InGa2As3 [P3m1]
functional: HSE06
calculated smallest direct gap: 0.703 eV

ordered Cd$_{0.5}$Zn$_{0.5}$C$_{2}$N$_{2}$S$_{2}$ [#82]
functional: PBE
calculated smallest direct gap: 3.875 eV

rocksalt sodium fluoride, at 6 GPa
functional: PBEsol
calculated smallest direct gap: 6.868 eV
measured: NaF (Fm-3m) at ambient pressure: band gap 11.5 eV (approximate value)

Nb2O5 [P2/m]
functional: PBE0@PBE
calculated smallest direct gap: 4.930 eV
measured: Nb2O5 (orthorhombic, Pbam): band gap 3.5 eV

SrScCuS$_{3}$ [#63]
functional: HSEsol
calculated smallest direct gap: 2.096 eV

LiAg$_{3}$O$_{2}$ [#72], +2.25% biaxial strain in the (001) plane
functional: WC
calculated smallest direct gap: 0.715 eV

YGaAl$_{2}$N$_{4}$ [#156]
functional: GLLB-SC
calculated smallest direct gap: 3.976 eV

Pb$_{3}$HfF$_{10}$ [#47]
functional: HSE06@PBE
calculated smallest direct gap: 4.730 eV